1. amorphous InGaZnO₄ (a-InGaZnO₄), nearest metal to an H on metal at an O vacancy holding one H (charge +1): LAK on r2SCAN geometries (remark: such values missed their lab check; a learned potential made the glass; some sites include a lasting rearrangement of the glass) mean absolute ⁷¹Ga NQCC (C_Q) across 22 sites where that atom is Ga 14.4 MHz, minimum absolute ⁷¹Ga quadrupolar coupling constant C_Q among 22 sites where that atom is Ga 5.7 MHz, ⁷¹Ga QCC magnitude (C_Q), max. of 22 sites where the metal is Ga 21.6 MHz, 1σ spread in the absolute ⁷¹Ga quadrupole coupling constant C_Q across 22 sites where the atom is Ga 4.7 MHz, size of the quadrupole coupling C_Q of ⁷¹Ga (mean over the 15 sites where it's bonded to 3 O and 1 H) 12.9 MHz, size of the quadrupole coupling C_Q of ⁷¹Ga (mean over the 7 sites where it's bonded to 4 O and 1 H) 17.7 MHz